{"formula": "YPd4Ga3", "sg": "R3, no. 146", "xc": "DFT (r2SCAN)", "bulk modulus B_0 [GPa]": 129}
{"formula": "CoTe2 (cobalt ditelluride)", "sg": "P-3m1, no. 164", "xc": "DFT (r2SCAN)", "bulk modulus B_0 [GPa]": 45}
{"formula": "Hf2Os6B", "sg": "Fm-3m, no. 225", "xc": "DFT (r2SCAN)", "bulk modulus B_0 [GPa]": 306}
{"formula": "Bi3ZrIr4O14", "sg": "R-3m, no. 166", "xc": "DFT (PBEsol)", "bulk modulus B_0 [GPa]": 216}
{"formula": "Ti2Mn3Ge", "sg": "P63/mmc", "xc": "DFT (r2SCAN)", "bulk modulus B_0 [GPa]": 95}
{"formula": "LuFe6Ga6", "sg": "Immm, no. 71", "xc": "DFT (r2SCAN)", "bulk modulus B_0 [GPa]": 134}
{"formula": "CoPd5Si3", "sg": "Amm2", "xc": "DFT (r2SCAN)", "bulk modulus B_0 [GPa]": 180}
{"formula": "Co2MnO5(OH)", "sg": "P1, no. 1", "xc": "DFT (r2SCAN)", "bulk modulus B_0 [GPa]": 81}